Simulation summary

According to r2SCAN meta-GGA, Ge_P× in BeGePAs (I2_12_12_1) (64-atom cell) has a mean outward relaxation of the nearest neighbours around the defect of 0.059 Å and a maximum host-atom displacement of 0.125 Å. According to r2SCAN meta-GGA, V_Pt× (next to 1 Hf and 11 Pt) in HfPt8 (I4/mmm) (27-atom cell) has a mean outward relaxation of the nearest neighbours around the defect of -0.051 Å and a maximum host-atom displacement of 0.059 Å.